HSE06 on r²SCAN geometries gives an O atom (bonded to 1 In and 2 Zn; 3.10 Å from the defect) at an O vacancy (charge +2; the missing O was bonded to 1 In, 2 Ga and 1 Zn; nearest metals In at 2.4 Å, Ga at 2.5 Å, Zn at 2.5 Å, Ga at 2.7 Å and Ga at 3.3 Å) in a-InGaZnO4 (low density, 5.53 g/cc) (remark: such values missed their lab check; a learned potential made the glass) a ¹⁷O NMR quadrupolar coupling parameter C_Q of 5.94 MHz.